DFT results

Task: estimate the AM05 result for GeSb2SeTe3 [Imm2] (remark: doubtful: it includes the strain energy of another functional's geometry).
Answer: energy of formation -0.1 eV/atom

Task: estimate the SevenNet-0 (machine-learned potential) result for ordered Sc₀.₇₅Al₀.₂₅N [P4/mmm].
Answer: energy of formation -1.7 eV/atom

Q: What does AM05 give for RuPtGeSi [Pmn2₁] (remark: doubtful: it includes the strain energy of another functional's geometry)?
A: The energy of formation is -0.6 eV/atom.

Task: estimate the DFT-PBE result for the nickel aluminum carbide Ni₁₂Al₄C [P4/mmm].
Answer: energy of formation -0.4 eV/atom

Q: What does DFT-PBE give for intermetallic La₂Ag₄ZnAl [R3̄m]?
A: The energy of formation is -0.2 eV/atom.

Task: estimate the DFT-r2SCAN result for the copper vanadium sulfide CuVS₂ [P3̄m1] (remark: not the ground state).
Answer: energy of formation -0.8 eV/atom

Task: estimate the PBE+D3(BJ) result for InGaSSe [P3m1].
Answer: energy of formation -0.6 eV/atom

Q: What does DFT-PBEsol give for Ga2AlN3 [Cc] (remark: doubtful: it includes the strain energy of another functional's geometry)?
A: The energy of formation is -0.8 eV/atom.

Task: estimate the DFT (LDA) result for SnReS₂Se₂ [P3m1] (remark: doubtful: it includes the strain energy of another functional's geometry).
Answer: energy of formation -0.2 eV/atom

Task: estimate the PW91 result for NaLiTa2O6 [Cmmm] (remark: doubtful: it includes the strain energy of another functional's geometry).
Answer: energy of formation -2.7 eV/atom

Q: What does PET-MAD-S 1.6+D3(BJ) (machine-learned potential) give for the gallium aluminum arsenide Ga₂AlAs₃ [P3m1]?
A: The energy of formation is -0.5 eV/atom.

Task: estimate the DFT-PBE result for the ruthenium silver sulfide Ru₃AgS₃ [P6₃/m] (remark: doubtful: it includes the strain energy of another functional's geometry).
Answer: energy of formation 0.0 eV/atom